Calculated properties

K2Tl3 (space group I4/mmm)
functional: DFT (r2SCAN)
mass per unit volume: 5.944 g/cc
mean NN distance: 3.237 angstrom
a-axis lattice constant: 7.125 angstrom
unit-cell edge length c: 15.22 angstrom
average distance from the Tl site to its first coordination shell: 3.120 angstrom